- CTe2Ti2 [I4/mmm], 2D sheet, 1-layer slab: rVV10 computed E_gap 0.00 eV
- Re2C [P63/mmc], N substituting for C, 1 in 8: r2SCAN DOS within ~0.4 eV of EF 0.239 states/eV per atom
- MoS6W2 [Cm], 2D sheet, 2-layer: PET-MAD-S 1.6+D3(BJ) (machine-learned potential) cleavage energy 0.52 J/m2
- skippenite (Bi2Se2Te) [R-3m], 2D sheet, 1-layer slab: LDA (remark: doubtful: it includes the strain energy of another functional's geometry) formation enthalpy -0.22 eV per atom